- barium cobalt oxide (Ba<sub>3</sub>CoO<sub>5</sub>) (I4/mcm): r2SCAN+U formation enthalpy -2.4 eV atom⁻¹
- magnesium scandium aluminum oxide (MgScAlO<sub>4</sub>) (P2/m): DFT (PBE) formation enthalpy -3.1 eV atom⁻¹
- Ra2MnO4 (Fmm2): HSE06 hybrid DFT formation enthalpy -2.2 eV atom⁻¹
- NaCu3HfS4 (P-43m): r2SCAN meta-GGA formation enthalpy -0.9 eV atom⁻¹
- CuThCl6 (C2): r2SCAN meta-GGA formation enthalpy -1.8 eV atom⁻¹
- NiSO4·H2O (C2/c): r2SCAN+rVV10 formation enthalpy -1.4 eV atom⁻¹
- LaTiO<sub>2</sub>N (I4/mcm): r2SCAN+rVV10 formation enthalpy -3.0 eV atom⁻¹
- LaCoAlCmO<sub>6</sub> (R3): r2SCAN meta-GGA formation enthalpy -3.0 eV atom⁻¹